Computed values

Crystal, System, Method, Remark, Hf 4f7/2 relative binding energy (substrate line set to zero) [eV], Initial-state term of ΔE_B(Hf 4f7/2) relative to the substrate line [eV], Final-state component of the Hf 4f7/2 CLS (referenced to the substrate line) [eV]
hydroxylated monoclinic HfO2 (001) facet with 7.6 μ-OH groups per nm², "surface Hf atom (bonded to 6 O; 1.5 Å below the adsorbate-free surface's top heavy atom) beside the adsorbed product of the step O-H* + (O)2Hf(NEtMe)2* → (O)3Hf(NEtMe)* + HNEtMe (earlier: Hf(NEtMe)4 binds at O-H and loses NEtMe as HNEtMe, then the grafted group loses NEtMe as HNEtMe to another O-H), areal coverage of 0.95 per square nanometer", r2SCAN ΔSCF on r2SCAN+rVV10 geometries, "its lab check passed, but had no case like this; the product may have lower forms; less sure for a transition metal in a compound", -0.45, -0.66, 0.21